DFT results

With r2SCAN, we obtain for a (100) film of Rb2NbO3F (about 10 Å thick, with Cs for the outermost Rb) an electron affinity of 2.88 eV. With r2SCAN, we obtain for neutral Pt_Se (site 1 of 2) in a sheet of ordered PtS0.5Se1.5 (24-atom cell) (remark: doubtful) an electron affinity of 4.52 eV. With HSE06, we obtain for the Bi3AsS3 (010) surface (space group P2_1/m) (6.2 Å film) an electron affinity of 4.49 eV. With HSE06, we obtain for the (010) surface of Sr2FeNbO6 (space group P21/c) (5.6 Å film) (remark: not the ground state) an electron affinity of 1.87 eV. With HISS, we obtain for the (100) surface of Sr2CoTcO6 (space group I4/m) (10.9 Å film) (remark: not the ground state; doubtful: this k-mesh is coarse for a metal) an electron affinity of 4.27 eV. With r2SCAN, we obtain for the (0001) surface of Mg3BN3 (space group P63/m) (11.2 Å film) an electron affinity of 2.56 eV. Calculations on a film, in (11-20) orientation, of RbCrVCl6 (about 9 Å thick, with I for the outermost Cl) with HSE12s yield an electron affinity of 5.30 eV. Calculations on the Cd3Zn2S2Te3 (11-20) surface (space group R3m) (6.4 Å film) with LDA yield an electron affinity of 4.05 eV.